DFT results

* Ni5Al3 (Cmmm, no. 65), Ni-rich by 0.2 at.%, lattice parameter a smaller than b: PBEsol + transition-state theory with r2SCAN vibrations (remark: the same calculation in r2SCAN missed its lab check on diffusion in compounds; a lower path may exist) Ea of the net-transport (non-tracer) diffusivity of Ni along a at 300 °C 2.57 eV, log₁₀ of the a-axis Ni diffusivity for net mass transport (not the tracer diffusivity) in cm²/s at 100 °C -35.7, log₁₀ of the a-axis Ni diffusivity for net mass transport (not the tracer diffusivity) in cm²/s at 300 °C -23.5, log₁₀ of the a-axis Ni diffusivity for net mass transport (not the tracer diffusivity) in cm²/s at 400 °C -20.2
* Ni3Si (trinickel silicide) (Pm-3m, no. 221), exactly stoichiometric: r2SCAN + transition-state theory with r2SCAN vibrations (remark: this method missed its lab check on diffusion in compounds; uses lower magnetic states in which it wasn't relaxed) -d ln D/d(1/kBT) at 300 °C, D being the net-transport (not tracer) diffusivity of Ni 2.58 eV, log10 D_Ni (cm²/s) at 100 °C, net transport, not tracer -35.4, log10 D_Ni (cm²/s) at 300 °C, net transport, not tracer -23.2, log10 D_Ni (cm²/s) at 400 °C, net transport, not tracer -19.9, frequency factor D0 for net Ni transport (not the tracer value) 0.3 cm²/s, activation volume describing the pressure dependence of the net-transport, non-tracer diffusivity of Ni 0.90 atomic volumes
* NiSi (Pnma), stoichiometric crystal: RPBE + transition-state theory with r2SCAN vibrations (remark: the same calculation in r2SCAN missed its lab check on diffusion in compounds; a lower path may exist) Ea of the net-transport (non-tracer) diffusivity of Ni along a at 300 °C 3.07 eV, log₁₀ of the a-axis Ni diffusivity for net mass transport (not the tracer diffusivity) in cm²/s at 100 °C -41.8, log₁₀ of the a-axis Ni diffusivity for net mass transport (not the tracer diffusivity) in cm²/s at 300 °C -27.4, log₁₀ of the a-axis Ni diffusivity for net mass transport (not the tracer diffusivity) in cm²/s at 400 °C -23.3
* Al3Ni (Pnma, no. 62), exactly stoichiometric: r2SCAN + transition-state theory with r2SCAN vibrations (remark: this method missed its lab check on diffusion in compounds; leaves out a mechanism that could be faster; a lower path may exist) -d ln D/d(1/kBT) at 300 °C, D being the net-transport (not tracer) diffusivity of Ni along b 1.99 eV, log10 of the mass-transport (non-tracer) diffusion coefficient of Ni along the b axis in cm²/s at 100 °C -28.3, log10 of the mass-transport (non-tracer) diffusion coefficient of Ni along the b axis in cm²/s at 300 °C -18.9, log10 of the mass-transport (non-tracer) diffusion coefficient of Ni along the b axis in cm²/s at 400 °C -16.3, D0 of Ni for net transport (not tracer), ∥ b 0.04 cm²/s, Va of D_Ni parallel to the b-axis (net-transport diffusivity, not tracer) 0.35 atomic volumes
* Ni2Si (dinickel silicide) (Pnma, no. 62), off-stoichiometric, +0.2 at.% Ni: RPBE + transition-state theory with r2SCAN vibrations (remark: the same calculation in r2SCAN missed its lab check on diffusion in compounds; a lower path may exist) Ea of Ni net-transport diffusivity (not tracer) at 300 °C, ∥ c 2.03 eV, log10 of the mass-transport (non-tracer) diffusion coefficient of Ni along the c axis in cm²/s at 100 °C -28.6, log10 of the mass-transport (non-tracer) diffusion coefficient of Ni along the c axis in cm²/s at 300 °C -19.0, log10 of the mass-transport (non-tracer) diffusion coefficient of Ni along the c axis in cm²/s at 400 °C -16.3
* Ni2Al3 (P-3m1, no. 164), off-stoichiometric, +0.2 at.% Al: PBEsol + transition-state theory with r2SCAN vibrations (remark: the same calculation in r2SCAN missed its lab check on diffusion in compounds; leaves out a mechanism that could be faster; a lower path may exist) Ea of Ni net-transport diffusivity (not tracer) at 300 °C, ∥ c 2.94 eV, log10 of the mass-transport (non-tracer) diffusion coefficient of Ni along the c axis in cm²/s at 100 °C -41.9, log10 of the mass-transport (non-tracer) diffusion coefficient of Ni along the c axis in cm²/s at 300 °C -28.2, log10 of the mass-transport (non-tracer) diffusion coefficient of Ni along the c axis in cm²/s at 400 °C -24.3